First-principles data

## Cu$_{6}$CaGe$_{2}$ (#139)
r²SCAN+rVV10 results
total magnetic moment per atom: 0.0 Bohr magnetons per atom

## TaAgO$_{3}$ (#12)
r²SCAN+rVV10 results
total magnetic moment per atom: 0.0 Bohr magnetons per atom

## SrMg11Pt (C2/m)
r²SCAN results
total magnetic moment per atom: 0.0 Bohr magnetons per atom

## bcc SF$_{6}$ (#229)
rev-vdW-DF2 results
total magnetic moment per atom: 0.0 Bohr magnetons per atom